DFT results

LaYNb₂O₈ (C2, #5)
functional: PBE
remark: doubtful
hole effective mass (harmonic mean over directions): 1.778 m₀

ZnTe (F-43m), +2.4% biaxial strain in the (001) plane
functional: PBEsol+D3
hole effective mass (harmonic mean over directions): 0.144 m₀
measured: unstrained ZnTe (zincblende, F-43m): hole mass 0.65 m_e (300 K)

Hf3ZrO8 (I-42m)
functional: r2SCAN+SOC
remark: doubtful
hole effective mass (harmonic mean over directions): 1.289 m₀

ordered WS₁.₂Se₀.₈ (Cm, #8), biaxial ε∥ = -2.4%, (001) plane
functional: r2SCAN+D3(BJ)
hole effective mass (harmonic mean over directions): 0.713 m₀
strain energy: 10.38 meV atom⁻¹
mean biaxial stress (tension positive): -3.838 GPa

LiSbHf₂O₆ (I-42m, #121), at 2 gigapascals
functional: PBE
hole effective mass (harmonic mean over directions): 1.349 m₀

Bi₃SbTe₆, freestanding sheet, in-plane strain: +1.5%, biaxial
functional: PBE+D3(BJ)
hole effective mass (harmonic mean over directions): 0.525 m₀
strain energy: 3.410 meV atom⁻¹
mean in-plane stress (σxx + σyy)/2 (negative in compression): 1.100 N/m

ordered Ge₀.₁₂₅Si₀.₈₇₅C (R3m, #160)
functional: r2SCAN
hole effective mass (harmonic mean over directions): 0.594 m₀

Ga₃TeSeS, freestanding sheet, in-plane strain: +1.5%, biaxial
functional: PBE
hole effective mass (harmonic mean over directions): 2.189 m₀

LiAuI₄ (P2₁/c, #14), biaxial ε∥ = +1.5%, (001) plane
functional: LDA
remark: doubtful
hole effective mass (harmonic mean over directions): 0.836 m₀

Mg₂PI (R3m, #160)
functional: PBE+D3(BJ)
remark: doubtful
hole effective mass (harmonic mean over directions): 0.440 m₀

ZnGeO₃ (zinc metagermanate) (Ibam, #72)
functional: PBE
remark: doubtful
hole effective mass (harmonic mean over directions): 2.020 m₀

YLuO3 (P21/m)
functional: PBEsol
hole effective mass (harmonic mean over directions): 0.814 m₀
GH: 49.33 GPa
Young's modulus E in the Hill approximation: 134.1 GPa
Hill-averaged Poisson ratio: 0.359
polycrystalline longitudinal elastic wave velocity vl: 5.247 km s⁻¹

MoWSSe₃ (P3m1, #156), uniaxially strained by -1.5% along [0001]
functional: GFN1-xTB (tight binding)
remark: doubtful: it relaxed to a cell whose proportions differ from the given one's by over 8%
hole effective mass (harmonic mean over directions): 0.616 m₀
strain energy: 1.205 meV atom⁻¹
σ_uniaxial (tensile > 0): -1.439 GPa

Na2TiMoO6 (R3), +3% biaxial strain in the (0001) plane
functional: rev-vdW-DF2
remark: doubtful
hole effective mass (harmonic mean over directions): 2.149 m₀

CsBiF₄ (R-3m, #166)
functional: PBEsol
hole effective mass (harmonic mean over directions): 1.841 m₀

Y₂Al₅N₇ (R-3m, #166), at the lattice parameters of Y₂Sc₅N₇
functional: LDA
hole effective mass (harmonic mean over directions): 0.386 m₀

WSTe (Cm)
functional: LDA
hole effective mass (harmonic mean over directions): 1.018 m₀

GeCrTe₃, freestanding sheet
functional: LDA
remark: doubtful: the gap is so narrow that the bands may be inverted
hole effective mass (harmonic mean over directions): 0.143 m₀

GaPSe4 (I-4), -3.6% biaxial strain in the (001) plane
functional: revPBE+D3(BJ)
remark: doubtful: it relaxed to a cell whose proportions differ from the given one's by over 8%
hole effective mass (harmonic mean over directions): 0.588 m₀
strain energy: 5.495 meV atom⁻¹
mean biaxial stress (tension positive): -1.133 GPa

SrAl2HfO6 (R32)
functional: PBEsol
remark: doubtful
hole effective mass (harmonic mean over directions): 1.926 m₀

titanium(IV) oxide (anatase)
functional: r2SCAN
hole effective mass (harmonic mean over directions): 1.488 m₀
measured: hole mass 0.8 m_e (anatase)

Ca2HfZrO6 (P4/mmm)
functional: mBJ
remark: doubtful
hole effective mass (harmonic mean over directions): 1.550 m₀

K2SnBr6 (Fm-3m), at 2 GPa
functional: PBE
remark: doubtful
hole effective mass (harmonic mean over directions): 0.989 m₀

ZnSiO₃ (zinc metasilicate) (Ibam, #72), biaxial ε∥ = +1%, (100) plane
functional: PBEsol
hole effective mass (harmonic mean over directions): 1.583 m₀
strain energy: 1.369 meV atom⁻¹
mean biaxial stress (tension positive): 1.631 GPa